Simulation summary

Q: What does a learned potential, at 300 K with vibrations, on a structure that the potential relaxed and DFT didn't give for Cd4BaAs12 (space group Im-3)?
A: The MLIP atomic volume at 300 K with phonon contributions is 23.60 Å³ per atom.